First-principles data

Hf₃Zr₃MnSn₂ (P-62m), As incorporated on the Sn sublattice (As_Sn), with 16.7% arsenic by LDA => density of states within about 0.4 eV of the Fermi energy 1.021 states/eV per atom
D022 NbAl3 (I4/mmm), Mg substituting for Nb, 1 in 9 by PBEsol => density of states within about 0.4 eV of the Fermi energy 0.214 states/eV per atom
A15 Nb₃Te, Re incorporated on the Nb sublattice (Re_Nb), site fraction 1/24 by r²SCAN => density of states within about 0.4 eV of the Fermi energy 0.518 states/eV per atom
Ti₆Mo₂SiC₃ (C2), neutral Si-on-C antisite defect (Si_C) (next to 1 Mo and 5 Ti), periodic cell with 24 atoms by r²SCAN => density of states within about 0.4 eV of the Fermi energy 0.630 states/eV per atom
CuZn15 (P-6m2) by HSE06 => density of states within about 0.4 eV of the Fermi energy 0.154 states/eV per atom
Mo₂N (Pmmn) by r²SCAN-L => density of states within about 0.4 eV of the Fermi energy 0.419 states/eV per atom
AuSnSb (P3m1), neutral Sb self-interstitial (Sbᵢ), periodic cell with 27 atoms by r²SCAN+D3(BJ) => density of states within about 0.4 eV of the Fermi energy 0.440 states/eV per atom
Zn₃In₂Ge₃N₈ (Cmm2), neutral Zn vacancy (V_Zn) (2-fold site), periodic cell with 32 atoms by PBEsol (remark: doubtful: the cell, or its vacuum, may be too small for this result) => density of states within about 0.4 eV of the Fermi energy 0.086 states/eV per atom
GaSe (Fm-3m) by GAM (remark: doubtful) => density of states within about 0.4 eV of the Fermi energy 0.454 states/eV per atom
GaAl3N2As2 (Pm), neutral Al-on-Ga antisite, 32-atom cell by LDA => density of states within about 0.4 eV of the Fermi energy 0.051 states/eV per atom
VCo₃Si₅ (I-4m2), Pd incorporated on the Co sublattice (Pd_Co) (next to 8 Si), site fraction 1/12 by r²SCAN+rVV10 => density of states within about 0.4 eV of the Fermi energy 0.286 states/eV per atom
Pt₅SSe₅Te₄ (P3m1) by optB88-vdW => density of states within about 0.4 eV of the Fermi energy 0.323 states/eV per atom
Al2AsSb (Cm), neutral Al vacancy (next to 1 Al, 2 As and 4 Sb), 32-atom cell by HSE12s => density of states within about 0.4 eV of the Fermi energy 0.274 states/eV per atom
Ba₂ZrRuO₆ (I4/mmm), H incorporated on the O sublattice (H_O), site fraction 1/18 by r²SCAN => density of states within about 0.4 eV of the Fermi energy 0.223 states/eV per atom, DOS spin polarization near EF -97.37 %, total spin magnetic moment of the cell 5 μ_B, maximum site-projected spin moment 1.211 μ_B
In₃Te₄ (R-3m), Ge incorporated on the In sublattice (Ge_In) (site 1 of 2), site fraction 1/12 by r²SCAN+D3(BJ) => density of states within about 0.4 eV of the Fermi energy 0.217 states/eV per atom
A15 Mo₃Sn (Pm-3n), La incorporated on the Mo sublattice (La_Mo), with 16.7% lanthanum by PBEsol => density of states within about 0.4 eV of the Fermi energy 0.788 states/eV per atom